When the (110) surface plane of CuMg2InSe4 in Cm, no. 8 (Se termination above Mg, Se and In and, on the other side, Cu termination above Se) is calculated with r²SCAN+rVV10, the mean surface energy is 0.59 J/m² and the mean tensile surface stress averaged over directions is 0.4 N/m. We ran r2SCAN meta-GGA on the (101) surface plane of Ti2Pt2AlSb in I-42d, no. 122 (half a plane of Pt termination above TiSb) and found that its mean surface energy is 1.85 J/m² and its mean tensile surface stress averaged over directions is 2.0 N/m. When the (11-20) surface plane of Tm6FeSb2 in P-62m, no. 189 (2 Tm termination above FeSb2 and, on the other side, Tm termination above 2 Tm) is calculated with r²SCAN+rVV10, the mean surface energy is 1.19 J/m² and the mean tensile surface stress averaged over directions is 1.1 N/m. When the (111) surface plane of Ca2Pd2Si in Fdd2, no. 43 (CaPd termination above Ca and, on the other side, Ca termination above Si) is calculated with r2SCAN meta-GGA, the mean surface energy is 0.97 J/m² and the mean tensile surface stress averaged over directions is 1.3 N/m. When the (110) surface plane of skutterudite CeRu4P12 (P termination above 2 P and, on the other side, 2 P termination above Ru2P2) is calculated with r2SCAN meta-GGA, the mean surface energy is 1.64 J/m² and the mean tensile surface stress averaged over directions is -0.5 N/m. When the (001) surface plane of TiCuSi2 in P4/nmm, no. 129 (2 Cu termination above Si and, on the other side, Si termination above Ti) is calculated with r2SCAN meta-GGA, the mean surface energy is 1.98 J/m² and the mean tensile surface stress averaged over directions is 2.1 N/m. When the (100) surface plane of Y3Ru4Ge13 in Pm-3n, no. 223 (YGe3 (out of Y2Ge5) termination above 2 Ge and, on the other side, YGe2 (out of Y2Ge5) termination above 2 Ge) is calculated with r2SCAN meta-GGA, the mean surface energy is 1.25 J/m² and the mean tensile surface stress averaged over directions is 0.7 N/m. We ran r2SCAN meta-GGA on the (101) surface of Ag2CuGeS4 in I-4 (ending in S over Cu and, on the other side, ending in Ag over S) and found that its mean surface energy is 0.41 J/m² and its mean tensile surface stress averaged over directions is -0.1 N/m. When the (110) surface plane of Zr6In2N in Fm-3m, no. 225 (4 Zr termination above Zr2In2N and, on the other side, Zr2In2N termination above 4 Zr) is calculated with r2SCAN meta-GGA, the mean surface energy is 1.81 J/m² and the mean tensile surface stress averaged over directions is 1.6 N/m. When the (101) surface plane of Cu2InAlTe4 in I-4, no. 82 (Cu termination above Te and Cu and, on the other side, Te termination above Al) is calculated with r²SCAN+rVV10, the mean surface energy is 0.56 J/m² and the mean tensile surface stress averaged over directions is 0.2 N/m. We ran r²SCAN+rVV10 on the (100) surface plane of Mg2Cd2Te3Se in C2, no. 5 (Mg (out of MgCd) termination above TeSe, MgCd and 2 Te and, on the other side, Cd (out of MgCd) termination above 2 Te, MgCd and TeSe) and found that its mean surface energy is 0.57 J/m², its filled surface states above valence top is 0.41 eV and its mean tensile surface stress averaged over directions is -0.3 N/m. When the (100) surface plane of YRu2Zn20 in Fd-3m, no. 227 (YZn4 termination above 2 Zn and, on the other side, 2 Zn termination above 4 Zn) is calculated with r2SCAN meta-GGA, the mean surface energy is 1.42 J/m² and the mean tensile surface stress averaged over directions is 0.8 N/m. When the (001) surface plane of Ti2GeSi3 in C222_1, no. 20 (TiSi2 termination above TiGeSi and, on the other side, TiGeSi termination above TiSi2) is calculated with r2SCAN meta-GGA, the mean surface energy is 1.93 J/m² and the mean tensile surface stress averaged over directions is 2.8 N/m. We ran r2SCAN meta-GGA on the (011) surface plane of CaCu5Al7 in Imm2, no. 44 (Al termination above Al and 2 Al and, on the other side, CaCu2 termination above CuAl) and found that its mean surface energy is 1.46 J/m² and its mean tensile surface stress averaged over directions is 1.7 N/m. We ran r2SCAN meta-GGA on the (110) surface plane of Cu2InO4 in I4_1/a, no. 88 (O termination above 2 Cu and, on the other side, O termination above In) and found that its mean surface energy is 1.39 J/m² and its mean tensile surface stress averaged over directions is 1.9 N/m. When the (010) surface plane of Hg2CdSe3 in Cc, no. 9 (HgCdSe2 termination above HgCdSe2 and, on the other side, Hg2Se2 termination above HgCdSe2) is calculated with r²SCAN+rVV10, the mean surface energy is 0.35 J/m² and the mean tensile surface stress averaged over directions is 0.3 N/m. We ran r2SCAN meta-GGA on the (001) surface of ReAl6 in Cmcm (ending in 2 Al over Al and, on the other side, ending in Al over ReAl2) and found that its mean surface energy is 1.56 J/m² and its mean tensile surface stress averaged over directions is 1.1 N/m. When the (110) surface plane of Sr4MgFe3O12 in Im-3m, no. 229 (half a plane of O termination above half a plane of O and Sr2Fe2O2 and, on the other side, half a plane of O termination above half a plane of O and Sr2MgFeO2) is calculated with r2SCAN meta-GGA, the mean surface energy is 1.22 J/m² and the mean tensile surface stress averaged over directions is -0.2 N/m. We ran r²SCAN+rVV10 on the (10-11) surface plane of Ag3VSe3S in R3m, no. 160 (half a plane of Ag termination above Se and, on the other side, half a plane of Ag termination above 2 Se) and found that its mean surface energy is 0.41 J/m², its empty surface states below conduction bottom is 0.34 eV and its mean tensile surface stress averaged over directions is 0.2 N/m. We ran r2SCAN meta-GGA on the (001) surface of FeAl in P4/mmm (ending in Fe over Al and, on the other side, ending in Al over Fe) and found that its mean surface energy is 2.20 J/m² and its mean tensile surface stress averaged over directions is 1.8 N/m. We ran r2SCAN meta-GGA on the (100) surface of La6RhGe2S14 in P1 (ending in 2.5 S (out of 4 S) over Ge and, on the other side, ending in 1.5 S (out of 4 S) over La3S3) and found that its mean surface energy is 0.54 J/m² and its mean tensile surface stress averaged over directions is 1.6 N/m. We ran r2SCAN meta-GGA on the (101) surface plane of Y2CrS4 in Pca2_1, no. 29 (S (out of YCrS2) termination above S, Y (out of YS), Cr (out of CrS) and S and, on the other side, S (out of CrS) termination above S (out of YS), YCrS (out of YCrS2) and S) and found that its mean surface energy is 0.77 J/m² and its mean tensile surface stress averaged over directions is 0.8 N/m. When the (0001) surface plane of AlZr4N3 in P6_3/mmc, no. 194 (Zr termination above N, Zr and N and, on the other side, Al termination above Zr) is calculated with r2SCAN meta-GGA, the mean surface energy is 2.23 J/m² and the mean tensile surface stress averaged over directions is 1.8 N/m. We ran r2SCAN meta-GGA on the (10-11) surface plane of Mg2ZnSb2 in P3m1, no. 156 (Zn termination above Sb and, on the other side, Mg termination above Sb) and found that its mean surface energy is 0.36 J/m² and its mean tensile surface stress averaged over directions is 0.6 N/m. We ran r²SCAN+rVV10 on the (101) surface plane of Zn3TeSe2 in Cc, no. 9 (Zn termination above ZnTeSe2) and found that its mean surface energy is 0.50 J/m² and its mean tensile surface stress averaged over directions is 0.3 N/m. When the (0001) surface plane of Sc3Ru3As2P in P-62m, no. 189 (Ru3As2 termination above Sc3P and, on the other side, Sc3P termination above Ru3As2) is calculated with r2SCAN meta-GGA, the mean surface energy is 2.24 J/m² and the mean tensile surface stress averaged over directions is 0.7 N/m. When the (110) surface of CoPt7 in Fm-3m (ending in CoPt3 over 4 Pt and, on the other side, ending in 4 Pt over CoPt3) is calculated with r2SCAN meta-GGA, the mean surface energy is 2.11 J/m² and the mean tensile surface stress averaged over directions is 2.1 N/m. We ran r2SCAN meta-GGA on the (10-11) surface of MnCo3Al2 in P-3m1 (ending in Mn2Al over 3 Co and, on the other side, ending in 3 Co over 3 Al) and found that its mean surface energy is 2.76 J/m² and its mean tensile surface stress averaged over directions is 0.1 N/m. We ran r2SCAN meta-GGA on the (100) surface plane of CoPd2Pt in P4mm, no. 99 (CoPd termination above PdPt and, on the other side, PdPt termination above CoPd) and found that its mean surface energy is 1.91 J/m² and its mean tensile surface stress averaged over directions is 1.0 N/m. We ran r2SCAN meta-GGA on the (11-23) surface plane of Zn5TeSe4 in R3m, no. 160 (Te termination above Zn and, on the other side, Zn termination above Se, Zn, Se, Zn, Se, Zn and Se) and found that its mean surface energy is 0.46 J/m² and its mean tensile surface stress averaged over directions is 0.2 N/m. We ran r2SCAN meta-GGA on the (101) surface plane of Ta2AuAl in I4/mmm, no. 139 (Au termination above Ta and, on the other side, Ta termination above Al) and found that its mean surface energy is 2.64 J/m² and its mean tensile surface stress averaged over directions is 3.0 N/m. When the (001) surface of ScCu2Si2 in I4/mmm (ending in Si over Sc and, on the other side, ending in 2 Cu over Si) is calculated with r2SCAN meta-GGA, the mean surface energy is 1.99 J/m² and the mean tensile surface stress averaged over directions is 1.6 N/m.